Calculated properties

The band of the scissor of SiH2 bonded to Cl and O (one mode per cell) at the reacting site after the step O-SiMe3* + SiH2Cl2 → O-SiH2Cl* + SiMe3Cl (earlier: SiMe3(NMe2) binds at O-H and loses NMe2 as HNMe2) on α-cristobalite SiO2(101) with 4.9 single silanols per nm² (1.6 nm² cell) was studied in PBEsol (remark: not checked against measurements; the product may have lower forms), where its absolute IR intensity A per cell (E-field perpendicular to the surface) equals 83 km/mol.

Within rev-vdW-DF2, the band of the bend of SiH bonded to three Si (4 modes per cell) at the reacting site after the step B2H6(g) → BH3* + BH3(g) (at two neighbouring top atoms (bare Si and bare Si)) on otherwise H-passivated (111) surface of Si (cell area 1.2 nm²) (remark: not checked against measurements; the product may have lower forms) is found to have an absolute IR intensity A per cell (E-field perpendicular to the surface) of 0.2 km/mol.

The band of the symmetric N-H stretch of NH2 bonded to Si (one mode per cell) at the reacting site before the step N-H* + N-Hf(NH2)3* → (N)2Hf(NH2)2* + NH3 (earlier: HfCl4 binds at N-H and loses Cl as HCl, then NH3 replaces the grafted group's Cl with NH2, releasing HCl (three times)) on β-Si3N4(0001) surface terminated with 6.0 NH2 and 6.0 NH per nm² (cell area 1.5 nm²) was studied in rev-vdW-DF2 (remark: not checked against measurements), where its absolute IR intensity A per cell (E-field perpendicular to the surface) equals 2.4 km/mol.

Within r2SCAN+rVV10, the band of the rock of CH3 bonded to Al (the higher in wavenumber of 2 such; 2 modes per cell) at the reacting site after the step O-SiMe3* + AlMe3 → O-AlMe2* + SiMe4 (earlier: SiMe3(NMe2) binds at O-H and loses NMe2 as HNMe2) on OH-terminated α-Al2O3(0001) with 15.3 bridging OH nm⁻² (cell area 1.4 nm²) (remark: not checked against measurements; the product may have lower forms) is found to have an absolute IR intensity A per cell (E-field perpendicular to the surface) of 17 km/mol.

Within r2SCAN+rVV10, the band of the Si-O stretch of O bonded to Ga and Si (one mode per cell) at the reacting site after the step O-H* + Si(OEt)4 → O-Si(OEt)3* + EtOH on amorphous InGaZnO4 with 6.9 OH per nm² (1.2 nm² cell) (remark: not checked against measurements; one small patch, and a learned potential made the glass; the product may have lower forms) is found to have an absolute IR intensity A per cell (E-field perpendicular to the surface) of 140 km/mol.

Within PBEsol, the band of the in-plane vibration of H bonded to three Mo (mixed with the up-and-down vibration of H bonded to three Mo; 4 modes per cell) at the reacting site after the step H2 → H* + H* (H2 dissociates at a bond to H) on uncovered (110) face of molybdenum (cell area 1.1 nm²) (remark: not checked against measurements; the product may have lower forms) is found to have an absolute IR intensity A per cell (E-field perpendicular to the surface) of 0.8 km/mol.